Simulation summary

[HSE06+D3(BJ)] CaH2O2 (P-3m1), neutral H vacancy, 45-atom cell, from the pure elements (remark: doubtful: it includes the strain energy of another functional's geometry): ΔE_f = 3.12 eV
[HSE06] cubic In1 Pd1 Rh1 Y1 (#216), Ir on the Rh site (Ir_Rh), site fraction 1/8: density of states within about 0.4 eV of the Fermi energy = 0.511 states/eV per atom
[PBEsol] trigonal ordered Hg0.25Zn0.75S0.75Te0.25 (#156), P on the S site (P_S) (next to 3 Hg and 1 Zn), site fraction 1/12: energy of substitution = 1.04 eV
[LDA] orthorhombic hafnia (#31), (100) surface, slab thickness = 8.5 Å (remark: doubtful: it includes the strain energy of another functional's geometry): surface energy σ = 2.15 J/m^2
[PBEsol] CoSn2 (I4/mcm), Zr substituting for Co, 1 in 8: energy of substitution = -0.01 eV
[TASK] monoclinic Al2 Ga2 N1 P3 (#8), (010) surface, slab thickness = 3.7 Å: ionization potential (IP) = 6.20 eV
[MS0] monoclinic Bi5 Sn2 Sr4 (#10), (100) surface, slab thickness = 16.0 Å (remark: doubtful: it includes the strain energy of another functional's geometry): surface energy σ = 0.60 J/m^2
[PET-OMat-S (machine-learned potential)] LaPd8Ni4 (I4/mmm), neutral Ni vacancy, 26-atom cell, from the pure elements: ΔE_f = 1.06 eV
[r2SCAN+rVV10] monoclinic Nb1 Ni1 P1 Zr1 (#11): volume = 15.4 Å3/atom
[r2SCAN] LaYPd4Al2 (P-6m2), neutral Y-on-Pd antisite (11-fold site), 32-atom cell, from the pure elements: ΔE_f = 2.51 eV
[HSE12s] hexagonal Co1 Cr1 Ge1 (#194) (remark: doubtful: the run may have ended in a false, metastable or unconverged electronic or spin state): density of states within about 0.4 eV of the Fermi energy = 0.455 states/eV per atom, degree of spin polarisation around E_F = -14.17 %, maximum site-projected spin moment = 3.279 μ_B
[MACE-MPA-0 (machine-learned potential)] monoclinic In1 La1 Se2 Te1 Zn1 (#6): transverse acoustic velocity v_T in polycrystalline form = 1.527 km s⁻¹, θ_D^el = 157.0 K
[HSE06] Al2 Hf3, thin (100)-oriented layer, approximately 11 Å thick, with Ga on the outermost Al sites: work function Φ = 3.85 eV
[LDA] Na3LuCl6 (R3), neutral Cl vacancy (site 1 of 2), 30-atom cell: total spin magnetic moment of the cell = 1 μ_B, maximum site-projected spin moment = 0.165 μ_B
[v2-sregTM] B2 IrAl: density of states within about 0.4 eV of the Fermi energy = 0.338 states/eV per atom
[r2SCAN] hexagonal Fe6 Ge6 Zr1 (#191), (10-11) surface, slab thickness = 3.8 Å (remark: not the ground state): density of states within about 0.2 eV of the Fermi energy = 0.531 states/eV per atom, degree of spin polarisation around E_F = -12.53 %, maximum site-projected spin moment = 3.020 μ_B